First-principles data

With RS-DDH, we obtain for K_Cs in CsLi2H3O3 (P2_1/m) (1 in 4) a calculated maximum gap around the Fermi energy of 8.016 eV and a calculated gap between the highest occupied and lowest unoccupied levels of 8.016 eV.
Calculations on S substituting for O (2-fold site) in BaFe2B2O7 (R32) (1 in 28) with mBEEF (remark: not the ground state) yield a calculated maximum gap around the Fermi energy of 1.581 eV and a calculated gap between the highest occupied and lowest unoccupied levels of 1.581 eV.